Simulation summary

Calculations on CdHgSTe in Pmm2, No. 25 with PBE yield an atomic volume of 31 Å³/atom.